First-principles data

DFT-r2SCAN run on tetragonal NiPdPtCu (P4mm, #99) finished: unsigned on-site spin magnetic moment (Ni, w/ SOC) = 1.05 Bohr magnetons, unsigned on-site spin magnetic moment (Pd, w/ SOC) = 0.24 Bohr magnetons, unsigned on-site spin magnetic moment (Pt, w/ SOC) = 0.28 Bohr magnetons, total ms (with SOC) = 1.51 μB per formula unit
r²SCAN+rVV10 run on orthorhombic Rb2OsBr2Cl4 (Fmmm, #69) finished: unsigned on-site spin magnetic moment (Os, w/ SOC) = 1.08 Bohr magnetons
DFT-r2SCAN run on tetragonal Ti2MnCoPt2Al2 (P-4m2, #115) finished: unsigned on-site spin magnetic moment (Co, w/ SOC) = 1.65 Bohr magnetons
DFT-r2SCAN run on Hf2FeAl (P4/mmm) finished: unsigned on-site spin magnetic moment (Hf, w/ SOC) = 0.20 Bohr magnetons, unsigned on-site spin magnetic moment (Fe, w/ SOC) = 1.81 Bohr magnetons
DFT-r2SCAN run on cubic TaCoCuAl (F-43m, #216) finished: unsigned on-site spin magnetic moment (Co, w/ SOC) = 0.82 Bohr magnetons
r²SCAN+U run on Sr6PuO8 (Fm-3m) finished: unsigned on-site spin magnetic moment (Pu, w/ SOC) = 3.40 Bohr magnetons, total ms (with SOC) = 3.85 μB per formula unit
DFT-r2SCAN run on Sr2MnPt2 (Immm) finished: unsigned on-site spin magnetic moment (Mn, w/ SOC) = 4.11 Bohr magnetons
r²SCAN+rVV10 run on rhombohedral Tl4Pu3ZrS8 (R-3m, #166) finished: unsigned on-site spin magnetic moment (Pu, w/ SOC) = 4.63 Bohr magnetons, unsigned on-site spin magnetic moment (Zr, w/ SOC) = 0.16 Bohr magnetons
DFT-r2SCAN run on rhombohedral Eu3Zn2Sb3O14 (R-3m, #166) finished: unsigned on-site spin magnetic moment (Eu, w/ SOC) = 5.97 Bohr magnetons, total ms (with SOC) = 17.93 μB per formula unit
r²SCAN+U run on monoclinic BaNp2F8 (C2/m, #12) finished: unsigned on-site spin magnetic moment (Np, w/ SOC) = 3.37 Bohr magnetons
DFT-r2SCAN run on orthorhombic Y3CoSn2 (Pnma, #62) finished: unsigned on-site spin magnetic moment (Co, w/ SOC) = 1.47 Bohr magnetons, total ms (with SOC) = 0.35 μB per formula unit
DFT-r2SCAN run on monoclinic Ni5Pd2Pt2 (C2/m, #12) finished: unsigned on-site spin magnetic moment (Ni, w/ SOC) = 0.96 Bohr magnetons, unsigned on-site spin magnetic moment (Pd, w/ SOC) = 0.29 Bohr magnetons, unsigned on-site spin magnetic moment (Pt, w/ SOC) = 0.35 Bohr magnetons, total ms (with SOC) = 5.67 μB per formula unit
r²SCAN+rVV10 run on LiTl3U3Se8 (R-3m) finished: unsigned on-site spin magnetic moment (U, w/ SOC) = 1.87 Bohr magnetons
r²SCAN+U+rVV10 run on monoclinic KPbMnBr5 (C2/c, #15) finished: unsigned on-site spin magnetic moment (Mn, w/ SOC) = 4.42 Bohr magnetons
DFT-r2SCAN run on tetragonal WMoCr14 (P4/mmm, #123) finished: unsigned on-site spin magnetic moment (W, w/ SOC) = 0.83 Bohr magnetons, unsigned on-site spin magnetic moment (Mo, w/ SOC) = 1.03 Bohr magnetons, total ms (with SOC) = 0.14 μB per formula unit
DFT-r2SCAN run on hexagonal Ni6RhIr (P-6m2, #187) finished: unsigned on-site spin magnetic moment (Ni, w/ SOC) = 0.92 Bohr magnetons, unsigned on-site spin magnetic moment (Rh, w/ SOC) = 0.99 Bohr magnetons, unsigned on-site spin magnetic moment (Ir, w/ SOC) = 0.84 Bohr magnetons, total ms (with SOC) = 6.97 μB per formula unit